Computed values

Compound  Symmetry  System  Theory  Remark  Result
manganese zinc carbide Mn2ZnC  R-3m, #166  (11-20) facet, 5.6 Å slab  HSE06  -  electronic density of states near the Fermi level (within about 0.2 eV) 0.349 states/eV per atom; spin polarization P close to the Fermi level -17.36 %; largest atomic spin magnetic moment 3.313 μ_B
Nb2Ru  P-3m1  (10-10) surface, 11.7 Å film  AM05  -  electronic density of states near the Fermi level (within about 0.2 eV) 0.883 states/eV per atom
Zr4AuAg intermetallic  P4/mmm, #123  (110) facet, 4.6 Å slab  HSE06  -  electronic density of states near the Fermi level (within about 0.2 eV) 0.948 states/eV per atom
AgCu6 intermetallic  Immm, #71  (010) facet, 5.2 Å slab  PBEsol  -  electronic density of states near the Fermi level (within about 0.2 eV) 0.354 states/eV per atom
Au2AgZn intermetallic  -  (110)-oriented film, about 10 Å thick, with cadmium in place of the outermost silver  r²SCAN  doubtful  electronic density of states near the Fermi level (within about 0.2 eV) 0.318 states/eV per atom
Mg5LaAg4 intermetallic  P4/mmm, #123  -  PBEsol  -  electronic density of states near the Fermi level (within about 0.2 eV) 0.482 states/eV per atom; Voigt–Reuss–Hill shear modulus 28.85 GPa; polycrystalline Young's modulus (Hill) 74.40 GPa; elastic constant C11 76.75 GPa; elastic constant C12 47.84 GPa; elastic constant C13 49.95 GPa
Ba5Mg intermetallic  C2/m, #12  (100) facet, 6.8 Å slab  PBEsol  -  electronic density of states near the Fermi level (within about 0.2 eV) 1.954 states/eV per atom
LaZn2GaAl intermetallic  -  (100)-oriented film, ~10 Å thick ({100} of the parent tetragonal lattice), outermost Al replaced by Sn  PBEsol  -  electronic density of states near the Fermi level (within about 0.2 eV) 0.488 states/eV per atom
lanthanum yttrium selenide La4YSe5  I4/m, #87  (001) facet, 11.9 Å slab  r²SCAN+SOC  doubtful  electronic density of states near the Fermi level (within about 0.2 eV) 0.578 states/eV per atom
Ba3Au intermetallic  Cmcm, #63  (110) facet, 8.4 Å slab  HSE06  -  electronic density of states near the Fermi level (within about 0.2 eV) 1.063 states/eV per atom
Ti5Co6Zn intermetallic  Immm, #71  (001) facet, 18.6 Å slab  r²SCAN  doubtful  electronic density of states near the Fermi level (within about 0.2 eV) 0.526 states/eV per atom; spin polarization P close to the Fermi level 32.78 %; largest atomic spin magnetic moment 1.245 μ_B
GeSiC (100) surface  I-4m2, #119  6.6 Å slab  r²SCAN  -  electronic density of states near the Fermi level (within about 0.2 eV) 0.172 states/eV per atom
IrRh2In4 intermetallic  R-3m, #166  (10-11) facet, 7.7 Å slab  PBEsol  -  electronic density of states near the Fermi level (within about 0.2 eV) 0.645 states/eV per atom
HfZrSn  Pnma  (100) surface, 11.7 Å film  optB88-vdW  -  electronic density of states near the Fermi level (within about 0.2 eV) 1.113 states/eV per atom
VMo6 intermetallic  R-3m, #166  -  HSE12s  -  electronic density of states near the Fermi level (within about 0.2 eV) 0.406 states/eV per atom
ZrTa2Al4 intermetallic  I4/mmm, #139  -  LDA  -  electronic density of states near the Fermi level (within about 0.2 eV) 0.335 states/eV per atom
FeRhCoGa intermetallic  F-43m, #216  -  r²SCAN  -  electronic density of states near the Fermi level (within about 0.2 eV) 0.203 states/eV per atom; average Fermi velocity 7.754 10⁵ m/s; spin polarization P close to the Fermi level 83.39 %; largest atomic spin magnetic moment 3.219 μ_B
TaNb4Ru5  P4/m  (101) surface, 11.2 Å film  HSE06  -  electronic density of states near the Fermi level (within about 0.2 eV) 0.479 states/eV per atom
PuIr2Si2  P4/nmm  (100) surface, 4.1 Å film  PBEsol  not the ground state  electronic density of states near the Fermi level (within about 0.2 eV) 2.207 states/eV per atom; spin polarization P close to the Fermi level 79.24 %
CaPd2In7  I4/mmm  (100) surface, 6.9 Å film  PBEsol  -  electronic density of states near the Fermi level (within about 0.2 eV) 0.619 states/eV per atom
pentavanadium trisilicide (V5Si3)  I4/mcm, #140  (101) facet, 6.3 Å slab  HSE06  -  electronic density of states near the Fermi level (within about 0.2 eV) 0.506 states/eV per atom
MgIn2P2  P63/mmc  (10-10) surface, 6.8 Å film  r²SCAN  -  electronic density of states near the Fermi level (within about 0.2 eV) 0.785 states/eV per atom
Pt5Cu7 intermetallic  C2/m, #12  (010) facet, 12.1 Å slab  r²SCAN  -  electronic density of states near the Fermi level (within about 0.2 eV) 0.590 states/eV per atom
MgLaAg2 intermetallic  P63/mmc, #194  (10-10) facet, 8.3 Å slab  TM  -  electronic density of states near the Fermi level (within about 0.2 eV) 0.840 states/eV per atom
BaSr2Zn4 intermetallic  Immm, #71  (100) facet, 6.6 Å slab  HSE06  -  electronic density of states near the Fermi level (within about 0.2 eV) 0.680 states/eV per atom
Mg6RhAg intermetallic  I4/mmm, #139  (100) facet, 11.4 Å slab  optB86b-vdW  -  electronic density of states near the Fermi level (within about 0.2 eV) 0.436 states/eV per atom
IrNiO4  -  (010) film, about 12 Å thick ({110} on the underlying tetragonal axes)  PBEsol  -  electronic density of states near the Fermi level (within about 0.2 eV) 0.639 states/eV per atom; spin polarization P close to the Fermi level -6.46 %; largest atomic spin magnetic moment 0.911 μ_B
Zr2Ni2In intermetallic  Cmmm, #65  (100) facet, 7.8 Å slab  WC  -  electronic density of states near the Fermi level (within about 0.2 eV) 0.922 states/eV per atom
Sc3Ru2Pt intermetallic  P4/mmm, #123  (110) facet, 9.1 Å slab  r²SCAN  -  electronic density of states near the Fermi level (within about 0.2 eV) 0.748 states/eV per atom
Hf2MnRh intermetallic  P4/mmm, #123  -  r²SCAN  -  electronic density of states near the Fermi level (within about 0.2 eV) 0.223 states/eV per atom; Voigt–Reuss–Hill shear modulus 87.26 GPa; polycrystalline Young's modulus (Hill) 226.9 GPa; elastic constant C11 342.4 GPa; elastic constant C12 111.3 GPa; elastic constant C13 110.9 GPa
Ti3Nb2Al2 intermetallic  R-3m, #166  (10-11) facet, 7.6 Å slab  SCAN+rVV10  -  electronic density of states near the Fermi level (within about 0.2 eV) 1.266 states/eV per atom
La2SbSe  -  (11-20) film, about 9 Å thick ({110} on the underlying cubic axes)  r²SCAN  -  electronic density of states near the Fermi level (within about 0.2 eV) 0.477 states/eV per atom